First-principles data

Q: What does vdW-DF-C09 give for orthorhombic Mg<sub>3</sub>WN<sub>3</sub> (Cmcm, orthorhombic)?
A: The calculated gap between filled and empty levels is 0.000 eV.

Q: What does HSE06 hybrid DFT give for a neutral Mn-on-V antisite in Ti3VMn4 (P4/mmm) (32-atom cell, from the pure elements) (remark: doubtful: it includes the strain energy of another functional's geometry)?
A: The defect formation energy is 2.40 eV.

Task: estimate the rev-vdW-DF2 result for a (11-20) slab of trigonal InAuCuBi (P3m1, trigonal) (6.5 Å thick film).
Answer: work function 4.62 eV

Task: estimate the TM result for an ultrathin sheet of monoclinic PtSe<sub>4</sub> (P2<sub>1</sub>/c, monoclinic) (2 monolayers).
Answer: work function 4.92 eV

Q: What does HSE06 hybrid DFT give for a neutral vacancy on the Zr sublattice (site 3 of 3) in monoclinic Zr<sub>3</sub>Ta<sub>5</sub>C<sub>8</sub> (Cm, monoclinic) (relative to the pure elements, supercell of 48 atoms) (remark: doubtful: it includes the strain energy of another functional's geometry)?
A: The defect formation energy is 7.99 eV.

Task: estimate the DFT (PBEsol) result for a neutral Hg antisite on the Cd site (site 4 of 5) in triclinic Cd<sub>5</sub>Hg<sub>2</sub>ZnS<sub>8</sub> (P1, triclinic) (32-atom supercell).
Answer: calculated widest gap near the Fermi level 0.596 eV and calculated gap between filled and empty levels 0.596 eV

Q: What does DFT (PBEsol) give for Hg substituting for Al (site 1 of 2) in GaAl4N2P3 (I-4m2) (1 in 20) (remark: doubtful)?
A: The net spin moment of the cell is 0.352 μB and the largest spin moment on one atom is 0.032 μB.

Task: estimate the DFT-LDA result for a Ni atom occupying an Ir lattice site in skutterudite IrAs<sub>3</sub> (site fraction 1/8) (remark: doubtful: it includes the strain energy of another functional's geometry).
Answer: substitution energy 1.31 eV

Q: What does r2SCAN meta-GGA give for tetragonal Ni<sub>4</sub>Al (I4/m, tetragonal)?
A: The energy of formation is -0.28 eV per atom.

Task: estimate the DFT (PBEsol) result for tetragonal Y<sub>5</sub>Bi<sub>4</sub>Te (I4/m, tetragonal).
Answer: calculated band gap 0.00 eV

Q: What does DFT (PBEsol) give for a neutral Mg antisite on the In site in rhombohedral Mg<sub>2</sub>In<sub>3</sub>GaO<sub>8</sub> (R-3m, rhombohedral) (56-atom supercell) (remark: doubtful: the moment doesn't fit the electron count, so bands are partly filled on this k-mesh)?
A: The net spin moment of the cell is 0.777 μB and the largest spin moment on one atom is 0.049 μB.

Task: estimate the DFT (PBEsol) result for trigonal KAsSeO<sub>6</sub> (P312, trigonal).
Answer: volume 13.7 Å³ per atom

Task: estimate the HSE06 hybrid DFT result for tetragonal TiNbMoAl<sub>5</sub> (P4/mmm, tetragonal).
Answer: density of states within about 0.4 eV of the Fermi level 0.411 states/eV per atom

Q: What does r2SCAN meta-GGA give for a (100) slab of orthorhombic CaCu<sub>2</sub>O<sub>3</sub> (Pmmn, orthorhombic) (4.1 Å thick film)?
A: The ionization potential is 4.80 eV.

Task: estimate the r2SCAN+SOC result for Tl substituting for Ga in ScZn2Ga2 (I4/mmm) (1 in 10).
Answer: density of states within about 0.4 eV of the Fermi level 0.249 states/eV per atom

Task: estimate the DFT (PBEsol) result for an Au atom occupying a Pd lattice site (next to 8 Pd and 4 Ti) in tetragonal ScTiPd<sub>6</sub> (P4/mmm, tetragonal) (site fraction 1/24) (remark: doubtful).
Answer: density of states within about 0.4 eV of the Fermi level 0.476 states/eV per atom